First-principles data

- silicon dangling bond back-bonded to three N atoms with an H atom added, near the interface of Si₃N₄ on the polar faces of GaN, 1.0 Å into the amorphous Si3N4 from interface 2, the N face, (000-1), of GaN against Si3N4: r2SCAN meta-GGA (remark: one site in one model; shallow levels aren't counted; a lower structure may be missing; a form with H as a separate proton is probably lower) stable charge across the gap of GaN 0.00 e
- an O vacancy with added NH near the interface of Al2O3 on GaN(0001), 0.8 Å into the amorphous Al2O3 from interface 1, the Ga face, (0001), of GaN against Al2O3: r2SCAN meta-GGA (remark: one site in one model; shallow levels aren't counted) stable charge across the gap of GaN 0.00 e